DFT results

r2SCAN gives β-Ga2O3 (C2/m) with Se on 5.56% of the O sites (3.2×10²¹ cm⁻³) (periodic array of neutral dopants, site beside 3 Ga (1 of them tetrahedral), at the undoped r2SCAN lattice) (remark: not checked against measurements) a mean linear lattice strain if the cell were freed of 1.674 %, a lattice strain along a if the cell were freed of 0.905 %, a lattice strain along b if the cell were freed of 1.579 %, a lattice strain normal to a and b if the cell were freed of 2.539 %, a linear lattice strain per dopant density of 5.28 Å³ and a calculated change in the band gap from the dopants' lattice strain alone of -0.405 eV.
r2SCAN gives silicon (space group Fd-3m) with a substitutional cadmium concentration of 1.5×10²¹ atoms/cm³ (3.12 at.%) (neutral dopants in a periodic supercell, undoped r2SCAN lattice parameters) a mean linear lattice strain if the cell were freed of 0.481 % and a linear lattice strain per dopant density of 3.11 Å³.
r2SCAN predicts that Zr_Ti-doped cubic SrTiO3 (Pm-3m) at 3.7% Ti-site occupancy (6.2×10^20 cm^-3) (neutral dopants in a periodic supercell, undoped r2SCAN lattice parameters) (remark: not checked against measurements; forms that distort the whole host were lower) has a mean linear lattice strain if the cell were freed of 0.235 %, a linear lattice strain per dopant density of 3.79 Å³ and a calculated change in the band gap from the dopants' lattice strain alone of -0.016 eV.
r2SCAN predicts that Cu-doped CdTe (F-43m, 9.0×10²⁰ cm⁻³, 6.25% of Cd sites substituted) (neutral dopant superlattice, r2SCAN+rVV10 cell parameters of the undoped host) (remark: not checked against measurements) has a mean linear lattice strain if the cell were freed of -0.727 %, a linear lattice strain per dopant density of -8.05 Å³ and a calculated change in the band gap from the dopants' lattice strain alone of 0.071 eV.